When ordered Cs₀.₅Na₀.₅F (R3̄m, No. 166) ((0001) in-plane biaxial strain of +1.5%, no out-of-plane cell relaxation) is calculated with PET-OMAD-S+D3(BJ) (machine-learned potential), the strain energy per atom is 1.967 meV atom⁻¹ and the average of the two in-plane principal stresses (tension taken as positive) is 1.120 GPa. We ran MACE-MPA-0 (machine-learned potential) on Ga₂AlN₃ (Cmc2₁, No. 36) (-0.8% isotropic strain within the (001) plane) and found that its strain energy per atom is 1.834 meV atom⁻¹ and its average of the two in-plane principal stresses (tension taken as positive) is -3.305 GPa. We ran PBE on rutile germanium dioxide (P4₂/mnm, No. 136) (+1% isotropic strain within the (100) plane) and found that its strain energy per atom is 2.033 meV atom⁻¹ and its average of the two in-plane principal stresses (tension taken as positive) is 3.626 GPa. We ran PBEsol on AgCu (P4/mmm, No. 123) (ε_[001] = +1.5%, uniaxial) (remark: doubtful: the k-mesh, or the interpolation on it, may be too coarse) and found that its strain energy per atom is 0.339 meV atom⁻¹ and its σ_uniaxial (tensile > 0) is 0.940 GPa. We ran PBEsol on CsKSiF₆ (F4̄3m, No. 216) (ε_[110] = -0.75%, uniaxial) and found that its strain energy per atom is 0.119 meV atom⁻¹ and its σ_uniaxial (tensile > 0) is -0.137 GPa. We ran PET-OMAD-S (machine-learned potential) on ordered Sn₀.₈₇₅Si₀.₁₂₅ (P3m1, No. 156) (+1.5% isotropic strain within the (101̄0) plane) and found that its strain energy per atom is 3.590 meV atom⁻¹ and its average of the two in-plane principal stresses (tension taken as positive) is 1.145 GPa. When ordered K₀.₅Li₀.₅NbO₃ (R3m, No. 160) ((0001) in-plane biaxial strain of +1.6%, no out-of-plane cell relaxation) is calculated with SCAN, the strain energy per atom is 3.310 meV atom⁻¹ and the average of the two in-plane principal stresses (tension taken as positive) is 2.283 GPa. When ordered Zr₀.₄Ti₀.₆N (R3̄m, No. 166) (-0.5% isotropic strain within the (0001) plane) is calculated with PET-MAD-S 1.6 (machine-learned potential), the strain energy per atom is 0.617 meV atom⁻¹ and the average of the two in-plane principal stresses (tension taken as positive) is -1.904 GPa.